DFT results

formula & system & method & remark & result \\
\hline
F_Ta in TaSi$_{2}$(10$\bar{1}$2) (Si-terminated, site depth 1.2 Å) & F displaced from the lattice site after relaxation & RPBE on rescaled rev-vdW-DF2 geometries & the same calculation in rev-vdW-DF2 missed its lab check on pure metals; metastable, as the impurity lies over 1 eV lower away from the site & energy to replace one tantalum atom with fluorine, referred to gaseous HF less half a molecule of H$_{2}$ and to solid tantalum 2.26 eV; E$_{segr}$ from a like site at 4.2 Å depth to this site (negative if exothermic) -2.35 eV \\
In_Co in CoSi(100) (Co/Si-terminated, site depth 3.0 Å) & - & RPBE on rescaled rev-vdW-DF2 geometries & the same calculation in rev-vdW-DF2 missed its lab check on pure metals; the clean slab may be magnetic; metastable, as a structure with a displaced host atom lies over 1 eV lower & substitution energy ΔE$_{sub}$ (In source: InH$_{3}$ gas minus 3/2 H$_{2}$, Co sink: bulk ferromagnetic Co) 1.98 eV \\
Pt_Rh defect 0.2 Å beneath the Al/Rh-terminated (110) surface of RhAl & - & BEEF-vdW on rescaled rev-vdW-DF2 geometries & the same calculation in rev-vdW-DF2 missed its lab check on pure metals & ΔE$_{sub}$ (Pt from Pt(s), Rh to Rh(s)) -0.37 eV; E$_{segr}$ from a like site at 4.3 Å depth to this site (negative if exothermic) -0.73 eV \\
Pt in place of one Ru atom 4.2 Å below the Ru/Si-terminated CsCl-type RuSi(110) surface & - & r2SCAN+rVV10 on rescaled rev-vdW-DF2 geometries & the same calculation in rev-vdW-DF2 missed its lab check on pure metals & ΔE$_{sub}$ (Pt from Pt(s), Ru to Ru(s)) 0.91 eV \\
N in place of one Si atom 0.5 Å below the Si-terminated tetragonal MoSi2(112) surface & N relaxes off the site & rev-vdW-DF2 & this method missed its lab check on pure metals; metastable, as a structure with a displaced host atom lies over 1 eV lower & formation energy of substitutional N at the Si site relative to NH$_{3}$(g) − 3/2 H$_{2}$(g) and Si(s) 2.04 eV; E$_{segr}$ from a like site at 4.4 Å depth to this site (negative if exothermic) -1.77 eV \\
substitutional In atom in the topmost atomic layer of the stepped Ru(10$\bar{1}$5) surface & - & r2SCAN+rVV10 on rescaled rev-vdW-DF2 geometries & the same calculation in rev-vdW-DF2 missed its lab check on pure metals & formation energy of substitutional In at the Ru site relative to InH$_{3}$(g) − 3/2 H$_{2}$(g) and Ru(s) -4.05 eV; E$_{segr}$ from a like site at 3.9 Å depth to this site (negative if exothermic) -2.79 eV \\
one F atom filling a monovacancy 5.4 Å beneath the Cu(100) surface & - & BEEF-vdW on rescaled rev-vdW-DF2 geometries & the same calculation in rev-vdW-DF2 missed its lab check on pure metals & energy to replace one copper atom with fluorine, referred to gaseous HF less half a molecule of H$_{2}$ and to solid copper 1.70 eV \\
single W-for-Ti substitution 0.6 Å deep in the Si/Ti-terminated C54-TiSi$_{2}$(131) slab & a < b < c setting & rev-vdW-DF2 & this method missed its lab check on pure metals & ΔE$_{sub}$ (W from W(s), Ti to Ti(s)) 0.61 eV; E$_{segr}$ from a like site at 4.6 Å depth to this site (negative if exothermic) -0.02 eV \\
In_Ni defect 2.1 Å beneath the Al/Ni-terminated (110) surface of NiAl & - & RPBE on rescaled rev-vdW-DF2 geometries & the same calculation in rev-vdW-DF2 missed its lab check on pure metals; metastable, as a structure with a displaced host atom lies over 1 eV lower & substitution energy ΔE$_{sub}$ (In source: InH$_{3}$ gas minus 3/2 H$_{2}$, Ni sink: bulk ferromagnetic Ni) 0.97 eV; E$_{segr}$ from a like site at 4.2 Å depth to this site (negative if exothermic) -0.52 eV \\
W_Sc defect 0.2 Å beneath the Al/Sc-terminated (111) surface of Al$_{3}$Sc & - & RPBE on rescaled rev-vdW-DF2 geometries & the same calculation in rev-vdW-DF2 missed its lab check on pure metals & ΔE$_{sub}$ (W from W(s), Sc to Sc(s)) 1.22 eV; E$_{segr}$ from a like site at 4.9 Å depth to this site (negative if exothermic) -0.69 eV \\
one As atom filling a monovacancy 0.7 Å beneath the Mo(111) surface & - & BEEF-vdW on rescaled rev-vdW-DF2 geometries & the same calculation in rev-vdW-DF2 missed its lab check on pure metals & formation energy of substitutional As at the Mo site relative to AsH$_{3}$(g) − 3/2 H$_{2}$(g) and Mo(s) -1.72 eV; E$_{segr}$ from a like site at 5.2 Å depth to this site (negative if exothermic) -1.73 eV \\
Ge in place of one Si atom 5.6 Å below the Si-terminated ZrSi2(021) surface & axes c < a < b & BEEF-vdW on rescaled rev-vdW-DF2 geometries & the same calculation in rev-vdW-DF2 missed its lab check on pure metals & ΔE$_{sub}$ (Ge from Ge(s), Si to Si(s)) 0.25 eV \\